Calculated properties

r2SCAN gives interstitial hydrogen adjacent to interstitial hydrogen (H_i–H_i) in zircon-type ZrSiO4 (charge 0, C2 symmetry, atom: one of the defect's two H, with 1 H and 1 Zr as neighbours) a valence angle ∠(H–H–Zr) of 80 °.